DFT results

Within DFT-LDA, the (100) surface of Co2 Cs1 P2 (space group I4/mmm) (d$_{slab}$ = 7.3 Å) is found to have an electronic DOS in a window of about ±0.2 eV centered on the Fermi energy of 0.705 states/eV per atom, a spin polarization P close to the Fermi level of -11.65 % and a largest local magnetic moment (spin contribution) of 0.411 μB. Within r²SCAN+SOC, the (11$\bar{2}$0) surface of C1 Ga1 Ti2 (space group R3m) (d$_{slab}$ = 7.6 Å) is found to have an electronic DOS in a window of about ±0.2 eV centered on the Fermi energy of 0.767 states/eV per atom.